Computed values

OH-terminated m-HfO₂(1̄11) (terminal OH: 2.3 nm⁻², bridging OH: 2.3 nm⁻²), Hf atom (in Cl3Hf; bonded to 3 Cl, and to 3 O of the surface) of reacted HfCl4 (split into Cl3Hf (on Hf and O) and Cl (on Hf)), areal coverage of 0.76 per square nanometer
functional: HSE06 ΔSCF on r2SCAN+rVV10 geometries
remark: not checked against measurements; other products may be lower; less sure for a transition metal in a compound
ΔBE(Hf 4f7/2) vs. gas-phase HfCl₄ (reference Hf bonded to 4 Cl): -2.35 eV